ZnCd3S4 (No. 1) by r2SCAN -> calculated VBM–CBM gap 1.73 eV